Computed values

| Formula | Space group | Method | Net moment [μB/atom] |
|---|---|---|---|
| LiCu2O3 | Immm | r²SCAN+U+rVV10 | 0.0 |
| barium metaniobate (BaNb$_2$O$_6$) | R3m | r²SCAN+rVV10 | 0.0 |